Calculated properties

At the r2SCAN-D4//ωB97X-D3(BJ) level, the abstraction reaction of Al(CH3CH(CH3)O)(CH3)2 with F in the gas phase, yielding Al(CH3C(CH3)O)(CH3)2 and HF shows a reaction enthalpy at 298 K of -192.4 kJ/mol.

At the ωB97M-V//ωB97X-D3(BJ) level, the gas-phase oxidative addition Co(CH2CHCH2)(CO)2 + H2O → CoH(CH2CHCH2)(OH)(CO)2 (remark: this method missed its lab check on transition metals' reaction enthalpies; a species has a lower, rearranged form; the path may end in a higher isomer of the product) shows a reaction enthalpy at 298 K of 65.1 kJ/mol, a Gibbs energy of reaction at 100 °C and 1 bar of 121.2 kJ/mol, a Gibbs energy of reaction at 200 °C and 1 bar of 136.2 kJ/mol, a Gibbs energy of reaction at 300 °C and 1 bar of 151.0 kJ/mol and a Gibbs energy of reaction at 400 °C and 1 bar of 165.6 kJ/mol.

According to ωB97M-V//ωB97X-D3(BJ), the homogeneous gas-phase protolytic reaction between GeCl2F2 and HF producing GeClF3 and HCl has a reaction enthalpy at 298 K of 4.7 kJ/mol, a Gibbs energy of reaction at 100 °C and 1 bar of 5.2 kJ/mol, a Gibbs energy of reaction at 200 °C and 1 bar of 5.4 kJ/mol, a Gibbs energy of reaction at 300 °C and 1 bar of 5.5 kJ/mol and a Gibbs energy of reaction at 400 °C and 1 bar of 5.7 kJ/mol.

According to ωB97M-V//ωB97X-D3(BJ), the ligand exchange Pt(acac)2 + SiH2Cl2 → PtH(acac) + SiHCl2OC(CH3)(CHC(CH3)(O)) in the gas phase (acac: acetylacetonate) (remark: not checked against measurements) has a reaction enthalpy at 298 K of 79.0 kJ/mol, a Gibbs energy of reaction at 100 °C and 1 bar of 58.5 kJ/mol, a Gibbs energy of reaction at 200 °C and 1 bar of 53.0 kJ/mol, a Gibbs energy of reaction at 300 °C and 1 bar of 47.4 kJ/mol and a Gibbs energy of reaction at 400 °C and 1 bar of 41.8 kJ/mol.

At the r2SCAN-D4//ωB97X-D3(BJ) level, the vapor-phase ligand metathesis of TaH2(CH3O)3 with BH3 giving TaH3(CH3O)2 and BH2OCH3 (remark: not checked against measurements) shows a reaction enthalpy at 298 K of -1.4 kJ/mol.

At the r2SCAN-D4//PBE0-D3(BJ) level, the gas-phase reaction CH2CNCCH → CH2CN + CHC (remark: not checked against measurements) shows a reaction enthalpy at 298 K of 354.5 kJ/mol.

According to PW6B95-D3(BJ)//ωB97X-D3(BJ), the homogeneous gas-phase protolytic reaction between Nb(NH2)3F2 and NH3 producing Nb(NH2)4F and HF (remark: the same calculation in ωB97M-V missed its lab check on transition metals' reaction enthalpies) has a reaction enthalpy at 298 K of 100.7 kJ/mol.

At the PBE0-D3(BJ)//ωB97X-D3(BJ) level, the reaction Zr(N(CH3)2)4(g) + Si2H6(g) → Zr(N(CH3)2)3(SiH3)(g) + SiH3N(CH3)2(g) (remark: not checked against measurements) shows a reaction enthalpy at 298 K of 32.9 kJ/mol.

At the r2SCAN-D4//ωB97X-D3(BJ) level, the gas-phase protolysis AlH(CH3)(NH2) + NH3 → AlH(NH2)2 + CH4 shows a reaction enthalpy at 298 K of -92.8 kJ/mol.

At the PBE0-D3(BJ)//ωB97X-D3(BJ) level, the gas-phase protolysis ScCp3 + CH3OH → Sc(CH3O)Cp2 + CpH (remark: the same calculation in ωB97M-V missed its lab check on transition metals' reaction enthalpies) shows a reaction enthalpy at 298 K of -42.2 kJ/mol.

At the ωB97M-V//ωB97X-D3(BJ) level, the gas-phase oxidative addition Ir(EtCp)(CO) + SiH2Cl2 → Ir(SiH2Cl)(EtCp)Cl(CO) (remark: this method missed its lab check on transition metals' reaction enthalpies; strong spin-orbit coupling is left out) shows a reaction enthalpy at 298 K of -227.5 kJ/mol, a Gibbs energy of reaction at 100 °C and 1 bar of -152.2 kJ/mol, a Gibbs energy of reaction at 200 °C and 1 bar of -131.5 kJ/mol, a Gibbs energy of reaction at 300 °C and 1 bar of -110.9 kJ/mol and a Gibbs energy of reaction at 400 °C and 1 bar of -90.3 kJ/mol.

At the CCSD(T)//ωB97X-D3(BJ) level, the gas-phase protolysis HfCl3F + HF → HfCl2F2 + HCl (remark: the same calculation in ωB97M-V missed its lab check on transition metals' reaction enthalpies) shows a reaction enthalpy at 298 K of -21.2 kJ/mol.

According to r2SCAN-D4//ωB97X-D3(BJ), the gas-phase protolysis MoOCl4 + PH3 → MoO(PH2)Cl3 + HCl (remark: the same calculation in ωB97M-V missed its lab check on transition metals' reaction enthalpies) has a reaction enthalpy at 298 K of 42.9 kJ/mol.

At the ωB97M-V//ωB97X-D3(BJ) level, the gas-phase oxidative-addition pathway from Mo(C6H6)(CO)2 + HCl to MoH(C6H6)Cl(CO)2 (remark: this method missed its lab check on transition metals' reaction enthalpies; the path may end in a higher isomer of the product) shows a reaction enthalpy at 298 K of -161.7 kJ/mol, a Gibbs energy of reaction at 100 °C and 1 bar of -108.7 kJ/mol, a Gibbs energy of reaction at 200 °C and 1 bar of -94.3 kJ/mol, a Gibbs energy of reaction at 300 °C and 1 bar of -79.8 kJ/mol and a Gibbs energy of reaction at 400 °C and 1 bar of -65.5 kJ/mol.

At the r2SCAN-D4//ωB97X-D3(BJ) level, the insertion channel of the gas-phase GeH2 + SiH2I2 reaction leading to GeH2ISiH2I shows a reaction enthalpy at 298 K of -199.3 kJ/mol.

According to PBE0-D3(BJ)//ωB97X-D3(BJ), the gas-phase abstraction Cu(hfac)(cod) + OH → Cu(cyclo[CH2CH2CHCHCH2CHCHCH])(hfac) + H2O (cod: 1,5-cyclooctadiene, hfac: hexafluoroacetylacetonate) (remark: the same calculation in ωB97M-V missed its lab check on transition metals' reaction enthalpies) has a reaction enthalpy at 298 K of -133.7 kJ/mol.